{"formula": "the Σ37 (610)[001] symmetric tilt grain boundary in fcc Al", "xc": "DFT-PBEsol", "remark": "the same calculation in r2SCAN missed its lab check", "grain boundary energy [J/m²]": 0.561}
{"formula": "perovskite superlattice with SrTiO3 and LaScO3 layered parallel to the (111) plane", "case": "2 and 2 cation planes in turn, stress-free, space group P1, pseudocubic axes a ≤ b ≤ c", "xc": "DFT-PBEsol", "remark": "not checked against measurements", "lattice constant a [Å]": 3.955, "lattice constant b [Å]": 3.963, "lattice constant c [Å]": 3.966, "volume per formula unit [Å³]": 62.17, "mean bond angle at the anions that join octahedra [degrees]": 156.8, "largest deviation of a cell angle from 90° [degrees]": 0.1}
{"formula": "free-standing (110) film of 8 cation layers cut from zinc blende (F-43m) GaN", "case": "indexed on a 4.5 × 4.5 × 4.5 Å cell, bare", "xc": "r2SCAN on r2SCAN+rVV10 geometries", "remark": "not checked against measurements", "surface energy (mean of both faces) [J/m2]": 2.0, "energy relative to the bulk wurtzite (P63mc) phase [meV per cation]": 467.3, "energy of the crystal that it was cut from relative to the bulk wurtzite (P63mc) phase [meV per cation]": 13.8, "magnitude of the difference between its faces' vacuum levels [eV]": 0.00}
{"formula": "Si-Si bond cleavage in SiF3-SiH3 (a cluster model of silicon) by HF in aqueous solution", "case": "3 further explicit waters, etchant at 1 mol/L, associative path", "xc": "ωB97M-V/SMD//B3LYP-D4", "remark": "this method missed its lab check; a lower path may exist", "gas-phase electronic part of the Gibbs energy barrier at 25 °C [kJ/mol]": 123.0, "continuum solvation part of the Gibbs energy barrier at 25 °C [kJ/mol]": -62.2, "zero-point part of the Gibbs energy barrier at 25 °C [kJ/mol]": -1.7, "thermal enthalpy part of the Gibbs energy barrier at 25 °C [kJ/mol]": 4.0, "entropic (-TΔS) part of the Gibbs energy barrier at 25 °C [kJ/mol]": 39.9}
{"formula": "diamond cubic Si", "sg": "Fd-3m", "case": "Ga on Si's site next to interstitial C, charge 0, spin 1/2, about C2v symmetry, nucleus: Si with 4 Si at 2.34 to 2.36 Å, 5.25 Å from the atom with the most spin, mean of 4 alike", "xc": "r2SCAN on HSE06 geometries", "remark": "the isotropic part lacks core polarization", "isotropic ²⁹Si hyperfine coupling a [MHz]": -13.6, "axial ²⁹Si hyperfine coupling b (A∥ = a + 2b) [MHz]": -1.47}
{"formula": "the reaction Ru(Me-amd)2(CO)2* → Ru(CH3NC(CH3)NCH2)(Me-amd)(CO)2* + H* on Ru(10-15)", "case": "Me-amd: N,N'-dimethylacetamidinate", "xc": "optB88-vdW//rev-vdW-DF2", "remark": "the same calculation in rev-vdW-DF2 missed its lab check; DFT didn't follow the whole path", "activation barrier from the adsorbed reactant [eV]": 0.87, "energy of the transition state relative to the gas-phase reactant [eV]": -4.67}
{"formula": "Ge-terminated Si(001)-(2×1), clean apart from the reaction site, with Ge as the top atomic layer", "case": "reaction BH2* → BH* + H* (decomposition of an adsorbed fragment; the group's H moves to a surface Ge atom that is three or more bonds from its site, and its B atom bonds to a surface Ge atom that is bonded to its site) at the two atoms of one dimer (Ge-BH2 and Ge-H), 2.36 nm² cell", "xc": "RPBE//r2SCAN+rVV10", "remark": "r2SCAN+rVV10 missed its lab check on barriers; the surface rearranged as it relaxed", "activation barrier [eV]": 1.73, "reverse barrier [eV]": 1.08}
{"formula": "α-AlF3(01-12) with one added AlF3 unit", "case": "ligand transfer F* + AlCl(CH3)2 → CH3* + AlFCl(CH3), which hands CH3 to the added Al atom (originally bonded to 5 F), 1.92 nm² cell", "xc": "HSE06-D3(BJ)//r2SCAN+rVV10", "remark": "not checked against measurements", "adsorption energy before reaction (negative if bound) [eV]": -2.19, "reaction energy (from the separated reactants to the separated products) [eV]": -0.17, "reaction energy (from the separated reactants to the adsorbed products, before desorption) [eV]": -0.47, "desorption energy of the gaseous product [eV]": 0.30}
{"formula": "the gas-phase dissociative ionization e⁻ + Ru(allyl)2(CO)2 → Ru(allyl)2(CO)⁺ + CO + 2 e⁻", "xc": "ωB97M-V//ωB97X-D3(BJ)", "remark": "not checked against measurements", "thermochemical threshold energy at 0 K [eV]": 8.27}
{"formula": "Cu(CH3O3S)(H2O)5⁺ (aq)", "case": "octahedral, doublet, ligand bound by 1 sulfuryl O; ligand, in any protonation state: methanesulfonate", "xc": "ωB97M-V/SMD//B3LYP-D4 with no outer waters", "intrinsic atomic orbital charge on Cu [e]": 1.46, "intrinsic atomic orbital charge on the methanesulfonate ligand [e]": -0.76, "mean intrinsic atomic orbital charge per water ligand [e]": 0.06, "intrinsic atomic orbital charge on the most positive H [e]": 0.441, "spin population on Cu": 0.80}
{"formula": "B–Ni pair (neutral atoms, isolated)", "case": "lowest electronic state found, relative to the separate atoms", "xc": "scalar-relativistic r2SCAN", "remark": "not checked against measurements", "interaction energy (1.4 Å apart) [eV]": -2.476}
{"formula": "decomposition of adsorbed CF3C(O)CO to adsorbed CF3CO and adsorbed CO on the Rh(211) surface", "xc": "rev-vdW-DF2", "remark": "this method missed its lab check", "activation barrier from the adsorbed reactant [eV]": 0.43}
{"formula": "bare TiN(100) surface", "case": "reaction [C4H10O3P]* + Mo(PhEt)2 → [C4H10O3P]Mo(PhEt)* + PhEt (Mo(PhEt)2 = bis(ethylbenzene)molybdenum) at a full inhibitor layer of butylphosphonic acid (bound by BuPO3H2 → PC4H10O3* + ½ H2; 5.6 per nm²), less one molecule per cell,, 1.78 nm² cell, gas at 10 Pa", "xc": "transition-state theory on optB88-vdW//r2SCAN+rVV10", "remark": "not checked against measurements; from a constrained structure, not a true saddle; its electronic state is in doubt; the final products' energy is unknown; with estimated vibrations", "log10 of the net rate per site in s⁻¹, ignoring competing reactions (150 °C)": -57.6, "log10 of the net rate per site in s⁻¹, ignoring competing reactions (250 °C)": -47.0, "log10 of the net rate per site in s⁻¹, ignoring competing reactions (350 °C)": -39.7}
{"formula": "Cu2O(100) surface bearing 5.6 bridging OH groups per nm², representing the native oxide of copper", "case": "reaction [C2H3O2]* + Ru(tmm)(CO)3 → [C2H3O2]Ru(tmm)(CO)2* + CO (Ru(tmm)(CO)3 = tricarbonyl(trimethylenemethane)ruthenium) at a full inhibitor layer of acetic acid (bound by AcOH + OH* → C2H3O2* + H2O; 5.6 per nm²), 1.43 nm² cell, gas at 10 Pa", "xc": "transition-state theory on HSE06-D3(BJ)//r2SCAN+rVV10", "remark": "not checked against measurements; the separated products may be too high; with estimated vibrations", "log10 of the rate constant of desorption of the gaseous product in s⁻¹ (250 °C)": 12.9}
{"formula": "H interstitial defect in amorphous In2O3", "xc": "DFT (r2SCAN)", "remark": "a learned potential made the glass; not checked against measurements; the RPA puts such levels lower in energy; some of its traps are shallow in r2SCAN, and may ionise in a larger cell", "standard deviation over sites of the transition level (+1/-1) [eV]": 0.27, "standard deviation over sites of the transition level (+1/-1, after any downhill hop at each charge) [eV]": 0.26}
{"formula": "free-standing (101) slab of tetragonal (P42/nmc) Hf0.5Zr0.5O2 with 5 cation layers", "case": "indexed on a 3.6 × 3.6 × 5.2 Å cell, Hf and Zr in alternate planes, at -1.5% biaxial strain, bare", "xc": "r2SCAN+rVV10", "remark": "not checked against measurements", "mean bond length in cation layer 1 (counted from the polarization's positive face) [Å]": 2.163, "mean bond length in cation layer 2 (counted from the polarization's positive face) [Å]": 2.157, "mean bond length in cation layer 3 (counted from the polarization's positive face) [Å]": 2.156, "mean bond length in cation layer 4 (counted from the polarization's positive face) [Å]": 2.156, "mean bond length in cation layer 5 (counted from the polarization's positive face) [Å]": 2.163}